Calculated properties

Task: estimate the rev-vdW-DF2 result for an ordered monolayer of the phosphonic acid C12H24F3O3P (R-PO(OH)2 → RPO3H* + ½ H2, R = 12,12,12-trifluorododecyl) on Ag(111) (clean surface) (molecular coverage 3.47 nm⁻², 1 per periodic cell).
Answer: n(gauche) for the tail bonds 0 per cell, mean number of adsorbate–substrate bonds 3 per molecule and mean O_ads–Ag_surf bond length 2.38 angstrom

Q: What does rev-vdW-DF2 give for an ordered monolayer of the phosphonic acid C12H27O3P (R-PO(OH)2 → RPO3H* + ½ H2, R = dodecyl) on unmodified TiC (100) surface (molecular coverage 3.57 nm⁻², 1 per periodic cell)?
A: The n(gauche) for the tail bonds is 0 per cell, the mean number of adsorbate–substrate bonds is 2 per molecule and the mean O_ads–Ti_surf bond length is 2.06 angstrom.

Q: What does rev-vdW-DF2 give for an ordered monolayer of the phosphonic acid C18H39O3P (R-PO(OH)2 → RPO3H* + ½ H2, R = octadecyl) on Al(111) (clean surface) (molecular coverage 4.84 nm⁻², 1 per periodic cell)?
A: The n(gauche) for the tail bonds is 0 per cell, the mean number of adsorbate–substrate bonds is 2 per molecule and the mean O_ads–Al_surf bond length is 1.96 angstrom.

Q: What does rev-vdW-DF2 give for an ordered monolayer of the phosphonic acid C11H26NO3P (R-PO(OH)2 → RPO3H* + ½ H2, R = 11-aminoundecyl) on bare TiN(100) (4.48 molecules per nm², 2 per cell)?
A: The n(gauche) for the tail bonds is 0 per cell, the mean number of adsorbate–substrate bonds is 2 per molecule and the mean O_ads–Ti_surf bond length is 2.07 angstrom.

Q: What does rev-vdW-DF2 give for an ordered monolayer of the phosphonic acid C6H6F9O3P (R-PO(OH)2 → RPO3H* + H*, R = 1H,1H,2H,2H-perfluorohexyl, H* on a surface anion) on clean (101) facet of anatase-phase TiO2 (molecular coverage 2.07 nm⁻², 2 per periodic cell)?
A: The n(gauche) for the tail bonds is 0 per cell, the mean number of adsorbate–substrate bonds is 2 per molecule and the mean O_ads–Ti_surf bond length is 2.01 angstrom.

Task: estimate the rev-vdW-DF2 result for an ordered monolayer of the amine C18H39N (R-NH2 → RNH2*, R = octadecyl) on unmodified MgO (100) surface (molecular coverage 4.55 nm⁻², 2 per periodic cell).
Answer: n(gauche) for the tail bonds 0 per cell, mean number of adsorbate–substrate bonds 1 per molecule and mean N_ads–Mg_surf bond length 2.33 angstrom

Q: What does rev-vdW-DF2 give for an ordered monolayer of the alcohol C12H26O (R-OH → RO* + H*, R = dodecyl, H* on a surface anion) on clean rutile GeO2(110) slab (molecular coverage 3.74 nm⁻², 2 per periodic cell) (remark: sensitive to the slab's thickness; protons moved, so the layer isn't quite the equation's product)?
A: The n(gauche) for the tail bonds is 0 per cell, the mean number of adsorbate–substrate bonds is 1 per molecule and the mean O_ads–Ge_surf bond length is 1.98 angstrom.

Q: What does rev-vdW-DF2 give for an ordered monolayer of the carboxylic acid C13H26O2 (R-COOH → RCOO* + ½ H2, R = dodecyl) on Re(0001) (clean surface) (molecular coverage 3.81 nm⁻², 1 per periodic cell)?
A: The n(gauche) for the tail bonds is 0 per cell, the mean number of adsorbate–substrate bonds is 2 per molecule and the mean O_ads–Re_surf bond length is 2.15 angstrom.

Task: estimate the rev-vdW-DF2 result for an ordered monolayer of the phosphonic acid C4H11O3P (R-PO(OH)2 → RPO3H* + ½ H2, R = butyl) on Ti(0001) (clean surface) (molecular coverage 4.49 nm⁻², 1 per periodic cell) (remark: r2SCAN+rVV10's magnetism here may be an artefact; without spin, though the layer may be magnetic).
Answer: n(gauche) for the tail bonds 0 per cell, mean number of adsorbate–substrate bonds 4 per molecule and mean O_ads–Ti_surf bond length 2.18 angstrom

Task: estimate the rev-vdW-DF2 result for an ordered monolayer of the alkyne C10H18 (R-C≡CH → RCC* + ½ H2, R = octyl) on Ta(110) (clean surface) (molecular coverage 4.35 nm⁻², 1 per periodic cell).
Answer: n(gauche) for the tail bonds 0 per cell, mean number of adsorbate–substrate bonds 6 per molecule and mean C_ads–Ta_surf bond length 2.24 angstrom

Q: What does rev-vdW-DF2 give for an ordered monolayer of the carboxylic acid C19H38O2 (R-COOH → RCOO* + ½ H2, R = octadecyl) on bare CoSi2(111), ending in a Si-Co-Si trilayer (molecular coverage 5.47 nm⁻², 2 per periodic cell)?
A: The n(gauche) for the tail bonds is 0 per cell, the mean number of adsorbate–substrate bonds is 2 per molecule, the mean O_ads–Si_surf bond length is 1.77 angstrom and the mean O_ads–Co_surf bond length is 2.12 angstrom.

Task: estimate the rev-vdW-DF2 result for an ordered monolayer of the amine C12H27N (R-NH2 → RNH2*, R = dodecyl) on clean wz-ZnO(10-10) surface (molecular coverage 4.47 nm⁻², 3 per periodic cell).
Answer: n(gauche) for the tail bonds 0 per cell, mean number of adsorbate–substrate bonds 1 per molecule and mean N_ads–Zn_surf bond length 2.11 angstrom

Q: What does rev-vdW-DF2 give for an ordered monolayer of the sulfonic acid C4H10O3S (R-SO3H → RSO3* + H*, R = butyl, H* on a surface anion) on bare rutile SnO2(110) (3.11 molecules per nm², 2 per cell) (remark: sensitive to the slab's thickness)?
A: The n(gauche) for the tail bonds is 0 per cell, the mean number of adsorbate–substrate bonds is 1.5 per molecule and the mean O_ads–Sn_surf bond length is 2.17 angstrom.